Formula	Symmetry	Theory	Remark	Energy relative to the Pmmm order [meV/atom]
orthorhombic MgCd3S3Se	Fmmm, no. 69	HSE06 hybrid DFT	-	-5.597
orthorhombic MgHfZnCd	Amm2, no. 38	SG4	doubtful: it includes the strain energy of another functional's geometry	-14.47
MgCdB4	Pmma	RPA@r²SCAN	-	4.860
orthorhombic VPdPt	Pmmn, no. 59	PET-OMat-S (machine-learned potential)	-	2.129
orthorhombic HfZr2TiN4	Fmmm, no. 69	HSEsol	doubtful: it includes the strain energy of another functional's geometry	-9.309
orthorhombic Au3AgBi2In2	Pmm2, no. 25	HSE06 hybrid DFT	doubtful: it includes the strain energy of another functional's geometry	-42.75